With B3LYP, we obtain for CdHg4Se2STe2 (Cm, No. 8) a CdHg4Se3Te2–CdHg4S3Te2 mixing energy (Cm endmembers as reference) of 2.879 meV/atom.
Calculations on CdHg4SeS2Te2 (Cm, No. 8) with optB88-vdW yield a CdHg4Se3Te2–CdHg4S3Te2 mixing energy (Cm endmembers as reference) of -0.382 meV/atom.